O-deficient antipolar orthorhombic (Pbca) Hf0.5Zr0.5O2 with 1.56% of the O sites vacant, uncompensated, epitaxial constraint: polar phase (001), biaxial strain 0%, orientation of lowest energy for this phase, 1 SQS, Hf16Zr16O63 by HSE06 on r2SCAN+rVV10 geometries (remark: not checked against measurements) → calculated bandgap energy (counting any defect levels) 2.44 eV
antipolar orthorhombic (Pbca) Hf0.5Zr0.5O2 doped with 12.5 cat.% Ga, charge-compensated by oxygen vacancies on 3.12% of the O sites, epitaxial constraint: polar phase (111), biaxial strain 0%, orientation of lowest energy for this phase, 1 SQS, Hf14Zr14Ga4O62 by HSE06 on r2SCAN+rVV10 geometries (remark: not checked against measurements) → calculated bandgap energy (counting any defect levels) 5.50 eV
polar Pca2₁ ZrO2 with cation-site fractions of 6.25% Ca and 6.25% W, no applied stress, Zr28Ca2W2O64 quasirandom supercell (one configuration), homogeneous reversal via polar-spacer layer interchange by HSE06 on r2SCAN+rVV10 geometries → calculated bandgap energy (at the transition state) 4.07 eV
wurtzite AlN co-doped with Mg (16.7% of cation sites) and Ti (16.7% of cation sites), (0001) film, equibiaxial strain 0%, one SQS realization (Al32Mg8Ti8N48), lowest unconstrained path found for polarization switching in 48 f.u. by HSE06 on r2SCAN+rVV10 geometries → calculated bandgap energy (at the transition state) 2.75 eV
polar Pca2₁ HfO2 with cation-site fractions of 6.25% La and 6.25% Nb, (001) layer under equibiaxial strain of +2%, one Hf28La2Nb2O64 special quasi-random cell, domain-wall-free switching through Pbcm with oxygen displaced across the cation layers by HSE06 on r2SCAN+rVV10 geometries → calculated bandgap energy (at the transition state) 4.41 eV
alpha-PbO2-type polymorph of TiO2 with 2 aluminum and 1 molybdenum co-substituted for titanium in every 16 formula units, energetically preferred among sampled configurations, mechanically free, P1 structure by HSE06 on r2SCAN+rVV10 geometries (remark: not checked against measurements; the α-PbO2-type cell's phonons weren't tested) → calculated bandgap energy 3.57 eV
two-layer HfSSe on HfSe2 heterostructure in the AbC BaC stacking, with Se-Hf-S sequence from the bottom in the top layer, atomic planes listed from the bottom, A/B/C for anions, layers strained to share one in-plane unit cell by optB86b-vdW (remark: not checked against measurements) → calculated bandgap energy 0.37 eV
antipolar orthorhombic (Pbca) HfO2 with Y on 12.5% of the cation sites and compensating vacancies on 3.12% of the O sites, the dopants filling adjacent cation planes in turn normal to the polar phase's b axis, σ = 0, Hf28Y4O62 supercell by DFT-LDA (remark: not checked against measurements) → calculated bandgap energy (counting any defect levels) 3.96 eV
AlN:Hf,C (layered hexagonal, planarity enforced, Hf = 2.08% of cations, C = 2.08% of anions), unstressed, disorder represented by a single Al47HfCN47 quasirandom cell by HSE06 on r2SCAN+rVV10 geometries (remark: this method missed its lab check) → calculated bandgap energy (counting any defect levels) 4.58 eV
polar Pca2₁ HfO2 with cation-site fractions of 6.25% Sr and 6.25% Mo, unstressed, disorder represented by a single Hf28Sr2Mo2O64 quasirandom cell by HSE06 hybrid DFT (remark: not checked against measurements) → calculated bandgap energy (counting any defect levels) 3.47 eV
wurtzite GaN co-doped with Ca (25% of cation sites) and Nb (12.5% of cation sites), unstressed, disorder represented by a single Ga30Ca12Nb6N48 quasirandom cell by HSE06 on r2SCAN+rVV10 geometries (remark: this method missed its lab check) → calculated bandgap energy (counting any defect levels) 2.35 eV
perovskite-structured LaLuO3, (110) thin film at a biaxial misfit strain of -2%, Pnma symmetry by DFT (PBEsol) (remark: not checked against measurements; 4f levels left out) → calculated bandgap energy 4.48 eV
wurtzite GaN with Mg on 4.17% of the cation sites and Sn on 4.17% of the cation sites, stress-free, one quasi-random Ga44Mg2Sn2N48 cell, uniform polarization reversal through the layered hexagonal structure by HSE06 on r2SCAN+rVV10 geometries → calculated bandgap energy (at the transition state) 2.51 eV
antipolar orthorhombic (Pbca) ZrO2 with Si on 6.25% of the cation sites and Ce on 6.25% of the cation sites, stress-free, one quasi-random Zr28Si2Ce2O64 cell by DFT (PBEsol) (remark: not checked against measurements) → calculated bandgap energy (counting any defect levels) 1.95 eV
rock-salt-structured CaO with Ca-site Sr substitution (1 in 16 f.u.), stress-free, space group Im-3m by DD-PBE0 on r2SCAN+rVV10 geometries (remark: not checked against measurements) → calculated bandgap energy 6.11 eV
antipolar orthorhombic (Pbca) ZrO2 doped with 18.8 cat.% Pr, charge-compensated by oxygen vacancies on 4.69% of the O sites, unstressed, disorder represented by a single Zr26Pr6O61 quasirandom cell by HSE06 on r2SCAN+rVV10 geometries (remark: not checked against measurements; 4f levels left out) → calculated bandgap energy (counting any defect levels) 5.14 eV
wurtzite GaN with Zn on 16.7% of the cation sites and Ge on 16.7% of the cation sites, stress-free, one quasi-random Ga32Zn8Ge8N48 cell by HSE06 on r2SCAN+rVV10 geometries (remark: this method missed its lab check) → calculated bandgap energy (counting any defect levels) 2.17 eV
antipolar orthorhombic (Pbca) HfO2 doped with 12.5 cat.% Gd, charge-compensated by oxygen vacancies on 3.12% of the O sites, epitaxial constraint: polar phase (001), biaxial strain 0%, orientation of lowest energy for this phase, 1 SQS, Hf28Gd4O62 by HSE06 on r2SCAN+rVV10 geometries (remark: not checked against measurements; 4f levels left out) → calculated bandgap energy (counting any defect levels) 5.42 eV
orthorhombic Pca2₁ Hf0.5Zr0.5O2, (011) film, equibiaxial strain 0%, one SQS realization (Hf16Zr16O64), lowest unconstrained path found for polarization switching in 32 f.u. by HSE06 on r2SCAN+rVV10 geometries → calculated bandgap energy (at the transition state) 5.76 eV
wurtzite AlN co-doped with In (4.17% of cation sites) and La (4.17% of cation sites), unstressed, disorder represented by a single Al44In2La2N48 quasirandom cell by HSE06 on r2SCAN+rVV10 geometries (remark: this method missed its lab check) → calculated bandgap energy (counting any defect levels) 4.37 eV
yttrium and molybdenum co-doped HfO2, monoclinic P21/c polymorph, 12.5% and 6.25% of cation sites respectively, unstressed, disorder represented by a single Hf26Y4Mo2O64 quasirandom cell by r2SCAN+rVV10 (remark: not checked against measurements) → calculated bandgap energy (counting any defect levels) 1.98 eV
antipolar orthorhombic (Pbca) ZrO2 with Ga on 6.25% of the cation sites and compensating vacancies on 1.56% of the O sites, clamped to the polar phase's (111) plane at +2% biaxial strain, in its own lowest orientation, one quasi-random Zr30Ga2O63 cell by HSE06 on r2SCAN+rVV10 geometries (remark: not checked against measurements) → calculated bandgap energy (counting any defect levels) 5.28 eV
polar orthorhombic (Pca21) HfO2 with La on 12.5% of the cation sites and compensating vacancies on 3.12% of the O sites, epitaxial constraint: polar phase (001), biaxial strain 0%, orientation of lowest energy for this phase, 1 SQS, Hf28La4O62 by DFT (PBEsol) (remark: not checked against measurements) → calculated bandgap energy (counting any defect levels) 3.83 eV
wurtzite Al0.67Sc0.33N co-doped with Si on 8.33% of cation sites and C on 8.33% of anion sites, unstressed, disorder represented by a single Al28Sc16Si4C4N44 quasirandom cell by HSE06 on r2SCAN+rVV10 geometries (remark: this method missed its lab check) → calculated bandgap energy (counting any defect levels) 3.09 eV